Calculated properties

Mn₂FeCo₅ in I4/mmm, #139 was studied in PBEsol, where its volumetric mass density equals 8.578 g cm⁻³, its average nearest-neighbor distance equals 2.437 Å, its a-axis length equals 5.635 Å, its c equals 5.614 Å, its avg. distance from Fe to its 8 NNs equals 2.437 Å and its avg. distance from Co to its 8 NNs equals 2.437 Å.